Calculated properties

When a regular Si-O bond near the interface of HfO2 on Si(001) (0.1 Å into the Si from interface 2, the lower (001) face of Si against HfO2, total charge 0, reaction: Si-O + H2 → Si-H + H-O) is calculated with r2SCAN+rVV10 (remark: one path at one site in one model; the products have a lower arrangement; not checked against measurements), the final-state energy relative to the isolated neutral site and gas-phase H2 is 1.77 eV.